Q: What does DFT-PBEsol give for the band of the Si-O stretch of OH bonded to Si (the lower in wavenumber of 2 such; 5 modes per cell) on α-quartz SiO2(10-10) with 7.6 vicinal SiOH/nm² (simulation cell of 1.3 nm²) (remark: such values missed their lab check in r2SCAN+rVV10)?
A: The ω_harm (intensity-weighted mean) is 888 1/cm.

Task: estimate the rev-vdW-DF2 result for the band of the bend of NH bonded to two Si (5 modes per cell) at the reacting site before the step N-H* + HfCl4 → N-HfCl3* + HCl on β-Si3N4(10-10) with surface densities of 4.5 nm⁻² for NH2 and 4.5 nm⁻² for NH (simulation cell of 1.3 nm²) (remark: such values missed their lab check in r2SCAN+rVV10).
Answer: ω_harm (intensity-weighted mean) 1139 1/cm

Q: What does PBEsol at r2SCAN's lattice give for a defect pair of a C atom occupying an O lattice site and a La atom occupying a Hf lattice site in monoclinic HfO2 (P21/c) (charge +3, at a 3-fold site of O, C1 symmetry, local vibrational mode: the 2nd highest of 3, mainly a stretch of O-C) (remark: its lab check passed, but had no case like this)?
A: The harmonic wavenumber is 1182 1/cm.

Q: What does r2SCAN+rVV10 give for the band of the Ga-O stretch of O bonded to Ga and Hf (mixed with the Hf-O stretch of O bonded to Ga and Hf; one mode per cell) at the reacting site after the step O-H* + HfCl4 → O-HfCl3* + HCl on a-InGaZnO4 (6.9 OH/nm²) (simulation cell of 1.2 nm²) (remark: such values missed their lab check in r2SCAN+rVV10; one small patch, and a learned potential made the glass; the product may have lower forms)?
A: The harmonic wavenumber is 479 1/cm and the ω_harm (D in place of H) is 481 1/cm.

Q: What does DFT-PBEsol give for the band of the antisymmetric deformation of CH3 bonded to N (the higher in wavenumber of 2 such; 2 modes per cell) at the reacting site after the step SiMe3(NMe2) → SiMe3* + NMe2* on pristine Mo(110) slab (simulation cell of 1.1 nm²) (remark: such values missed their lab check in r2SCAN+rVV10; the product may have lower forms)?
A: The ω_harm (intensity-weighted mean) is 1412 1/cm.

Q: What does rev-vdW-DF2 give for the band of the bend of OH bonded to two Al (the 2nd highest in wavenumber of 3 such; one mode per cell) at the reacting site before the step O-H* + HfBr4 → O-HfBr3* + HBr on hydroxylated α-Al2O3(0001), with 15.3 bridging OH per nm² (1.4 nm² cell) (remark: such values missed their lab check in r2SCAN+rVV10; less sure, as it couples to atoms that were held)?
A: The harmonic wavenumber is 794 1/cm.

Task: estimate the r2SCAN+rVV10 result for the band of the Mo-Cl stretch of Cl bonded to Mo (one mode per cell) at the reacting site after the step MoO2Cl2 → MoO2Cl* + Cl* on pristine Cu(100) slab (simulation cell of 1.0 nm²) (remark: such values missed their lab check in r2SCAN+rVV10; the product may have lower forms).
Answer: harmonic wavenumber 413 1/cm

Q: What does r2SCAN+rVV10 give for the band of the rock of NH2 bonded to Ge (one mode per cell) at the reacting site after the step NH3(g) → NH2* + H* (at neighbouring atoms of two dimers in one row (bare Ge and bare Ge)) on bare Si(001) slab with the (2×1) reconstruction (simulation cell of 2.4 nm²) (remark: the product may have lower forms)?
A: The harmonic wavenumber is 891 1/cm and the ω_harm (D in place of H) is 659 1/cm.